Compound	Symmetry	Theory	Theoretical electronic band gap [eV]
Tl₂GeBr₆	P-3m1	HSE06	1.49
antifluorite K2ReCl6	Fm-3m	HSE06	2.72
Tl₂GaAlSe₄	P-4m2	HSE06	1.38
Bi3O3(OH)S	P21/m	HSE06	1.77
RaBaPo2	Amm2	HSE06	1.92
spinel Lu₂CdSe₄	-	HSE06	1.51
zirconium nitride fluoride	Pmmn	HSE06	3.07
tetrahedral lithium iron(III) oxide	-	r2SCAN+U	3.54